Within BSE on r2SCAN, ammonium chloride phase III is found to have an energy of the first Cl K-edge peak below the conduction band minimum (BSE) of -0.1 eV.